DFT results

Calculations on kappa-phase Mo₄Zr₉B with DFT (r2SCAN) yield an imaginary dielectric function ε2 (interband only) at 0.5 eV of 96, an imaginary dielectric function ε2 (interband only) at 0.75 eV of 66, an imaginary dielectric function ε2 (interband only) at 1 eV of 50, an imaginary dielectric function ε2 (interband only) at 1.25 eV of 40, an imaginary dielectric function ε2 (interband only) at 1.5 eV of 37 and an imaginary dielectric function ε2 (interband only) at 2 eV of 30. Calculations on MgAu₂ZnAl intermetallic [#156] with DFT (r2SCAN) yield an imaginary dielectric function ε2 (interband only) at 3 eV of 18 and an imaginary dielectric function ε2 (interband only) at 5 eV of 3.9. With DFT (r2SCAN), we obtain for HfTaCo [Ima2] an imaginary dielectric function ε2 (interband only) at 0.5 eV of 117, an imaginary dielectric function ε2 (interband only) at 0.75 eV of 73, an imaginary dielectric function ε2 (interband only) at 1 eV of 51, an imaginary dielectric function ε2 (interband only) at 1.25 eV of 42, an imaginary dielectric function ε2 (interband only) at 1.5 eV of 35 and an imaginary dielectric function ε2 (interband only) at 2 eV of 27. With DFT (r2SCAN), we obtain for Y4HfAs5 [I4/m] an imaginary dielectric function ε2 (interband only) at 0.5 eV of 6.2, an imaginary dielectric function ε2 (interband only) at 0.75 eV of 2.3, an imaginary dielectric function ε2 (interband only) at 1 eV of 2.7, an imaginary dielectric function ε2 (interband only) at 1.25 eV of 4.7, an imaginary dielectric function ε2 (interband only) at 1.5 eV of 6.3 and an imaginary dielectric function ε2 (interband only) at 2 eV of 9.2. With DFT (r2SCAN), we obtain for the yttrium magnesium germanide Y₂MgGe₂ [#127] an imaginary dielectric function ε2 (interband only) at 0.5 eV of 15, an imaginary dielectric function ε2 (interband only) at 0.75 eV of 19, an imaginary dielectric function ε2 (interband only) at 1 eV of 17, an imaginary dielectric function ε2 (interband only) at 1.25 eV of 14, an imaginary dielectric function ε2 (interband only) at 1.5 eV of 14 and an imaginary dielectric function ε2 (interband only) at 2 eV of 19. Calculations on IrPt₂Ag intermetallic [#166] with DFT (r2SCAN) yield an imaginary dielectric function ε2 (interband only) at 3 eV of 11 and an imaginary dielectric function ε2 (interband only) at 5 eV of 4.9. With DFT (r2SCAN), we obtain for Pd₅SbP [#123] an imaginary dielectric function ε2 (interband only) at 0.5 eV of 53, an imaginary dielectric function ε2 (interband only) at 0.75 eV of 28, an imaginary dielectric function ε2 (interband only) at 1 eV of 23, an imaginary dielectric function ε2 (interband only) at 1.25 eV of 19, an imaginary dielectric function ε2 (interband only) at 1.5 eV of 19 and an imaginary dielectric function ε2 (interband only) at 2 eV of 19. With r²SCAN+rVV10, we obtain for the strontium lanthanum yttrium selenide Sr₂LaYSe₄ [#10] an imaginary dielectric function ε2 (interband only) at 0.5 eV of 1.6, an imaginary dielectric function ε2 (interband only) at 0.75 eV of 6.9, an imaginary dielectric function ε2 (interband only) at 1 eV of 3.8, an imaginary dielectric function ε2 (interband only) at 1.25 eV of 1.6, an imaginary dielectric function ε2 (interband only) at 1.5 eV of 1.3 and an imaginary dielectric function ε2 (interband only) at 2 eV of 1.8. Calculations on TiW3 [Fm-3m] with DFT (r2SCAN) yield an imaginary dielectric function ε2 (interband only) at 3 eV of 17 and an imaginary dielectric function ε2 (interband only) at 5 eV of 20. Calculations on the cerium nickel palladium hydride CeNi₄PdH₇ [#216] with DFT (r2SCAN) yield an imaginary dielectric function ε2 (interband only) at 0.5 eV of 31, an imaginary dielectric function ε2 (interband only) at 0.75 eV of 42, an imaginary dielectric function ε2 (interband only) at 1 eV of 40, an imaginary dielectric function ε2 (interband only) at 1.25 eV of 35, an imaginary dielectric function ε2 (interband only) at 1.5 eV of 24 and an imaginary dielectric function ε2 (interband only) at 2 eV of 15. Calculations on Ti₃Rh₂Cu intermetallic [#123] with DFT (r2SCAN) yield an imaginary dielectric function ε2 (interband only) at 3 eV of 15 and an imaginary dielectric function ε2 (interband only) at 5 eV of 12. Calculations on Y₄CuAg₂Al intermetallic [#166] with DFT (r2SCAN) yield an imaginary dielectric function ε2 (interband only) at 3 eV of 10 and an imaginary dielectric function ε2 (interband only) at 5 eV of 5.1.